Computed values

r²SCAN gives Ca3Ni4Ga7 (space group #12) a resistivity–mean free path product along the worst axis of 27.0 ×10⁻¹⁶ Ω m².